1. VSnS2Se2 in P-3m1, on the lattice of VPtS2Se2: PBE+D3(BJ) total magnetic moment per atom 0.20 μB per atom